r2SCAN run on HfZr₂Pt₄Ge₄ (hafnium zirconium platinum germanide) in Immm, at 4 GPa finished: a-axis lattice constant = 4.060 angstrom, unit-cell parameter b = 6.846 angstrom, unit-cell parameter c = 13.29 angstrom, mass per unit volume = 12.87 g/cm^3, mean nearest-neighbor separation = 2.560 angstrom, shortest center-to-vertex distance in the Zr coordination polyhedron = 2.913 angstrom